First-principles data

formula  space group  system  theory  remark  result
Sn3SiGe2O12  P2  -  rigid-ion Morse (force field)  doubtful: it relaxed to a cell whose proportions differ from the given one's by over 8%  speed of sound (shear waves, polycrystal) 1.818 km s⁻¹; Debye temperature from elastic wave velocities 225.3 K
indium(II) telluride  I4/mcm  Br-on-Te substitution (Br(Te)), 1 out of 16  DFT-PBEsol  -  average distance from the dopant site to its 2 nearest neighbors 2.822 Å; relative change in volume per atom -0.263 %
D019 yttrium trialuminide  P63/mmc  -  DFT-PBEsol  -  density of states within about 0.4 eV of the Fermi energy 0.335 states/eV per atom
orthorhombic ZnSiN2  Pna21  (010) surface, 15.8 Å film  DFT-PBE  -  ionization energy 6.07 eV
Al10GaInAs12  Amm2  -  DFT-PBEsol  -  theoretical Vickers hardness (Hv, empirical model) 5.834 GPa; polycrystalline P-wave velocity 5.503 km s⁻¹; speed of sound (shear waves, polycrystal) 3.095 km s⁻¹; Debye temperature from elastic wave velocities 359.4 K
AlGaCu  F-43m  neutral Cu on the Ga site (Cu(Ga)), 24-atom supercell, referenced to the pure elements  DFT-r2SCAN  -  E_form 0.58 eV
Ni2HfSi2  I4/mmm  -  WC  -  density of states within about 0.2 eV of the Fermi energy 0.515 states/eV per atom
CdSnP2  P3m1  -  DFT-PBEsol  -  mean atomic volume 25.3 Å³/atom